{"compound": "HfSn2Se6 (hafnium tin selenide)", "space_group": "P-31m", "system": "2D sheet, 2-layer stack", "method": "DFT (LDA)", "electron affinity (EA) [eV]": 6.00}
{"compound": "RbTlI2 (rubidium thallium iodide)", "space_group": "R3m", "system": "(11-20) facet, 7.4 Å thick film", "method": "HISS", "electron affinity (EA) [eV]": 2.09}